DFT results

Crystal & Symmetry & System & Method & Remark & Result & experiment \\
\hline
RuSbAs & Pmn21, No. 31 & (010) plane strained biaxially by +2%, remaining dimensions unchanged & PBE & - & mean distance to the nearest neighbour 2.558 Å; shortest distance from As to its first shell of neighbours 2.504 Å; longest distance from As to its first shell of neighbours 2.764 Å & - \\
FeCo & Cmm2, No. 35 & +3% isotropic strain within the (010) plane & PBEsol & - & density of states at the Fermi level 1.090 states/eV per atom; spin polarisation near the Fermi level -63.16 %; largest spin moment on one atom 2.550 μB; mean in-plane stress, positive in tension 10.51 GPa & unstrained FeCo (Pm-3m): ordered moment 2.9 μB (for Fe) \\
Co2RhIr & Cm, No. 8 & - & PET-OMat-S (machine-learned potential) & - & energy of formation 0.04 eV/atom & - \\
GaLaB2O6 & R3, No. 146 & - & r²SCAN+rVV10 & - & calculated smallest direct gap 4.508 eV & - \\
Zn2FeLa & P4/mmm, No. 123 & - & PET-OMat-S (machine-learned potential) & not the ground state & lowest optical phonon at the zone centre (negative if imaginary) 97.43 cm⁻¹ & - \\
CdNiCr3O8 & R-3m & - & PBE+U & - & largest spin moment on one atom 2.200 μB & - \\
B2 RuAl & Pm-3m & on the lattice of RuGa & PBE & - & mean distance to the nearest neighbour 2.623 Å; mean distance from the Al site to its 8 nearest neighbours 2.623 Å & - \\
Li2CoV3O10 & Pm & - & r2SCAN & - & net moment 0.25 μB/atom & - \\